Simulation summary

DFT (r2SCAN) run on PoTe (Fm-3m, no. 225) finished: density = 8.04 g/cm^3, energy above the convex hull of competing phases = 51 meV per atom, E_coh per atom = 2.18 eV per atom, DOS(EF) = 0.56 per eV per atom
DFT-PBEsol run on SrPd2Be2 (I4/mmm) finished: density = 6.37 g/cm^3, DOS(EF) = 0.30 per eV per atom